{"compound": "the reaction Sc(Me-amd)2* → Sc(Me-amd)* + Me-amd* on Sc/Si-terminated ScSi(010) (axes c < a < b)", "system": "Me-amd: N,N'-dimethylacetamidinate", "method": "RPBE//rev-vdW-DF2", "remark": "the saddle has no imaginary mode on a rigid slab; the barrier may be too low, as DFT didn't follow the whole path; the saddle is mainly another motion than the bond's breaking", "activation barrier from the adsorbed reactant [eV]": 2.55}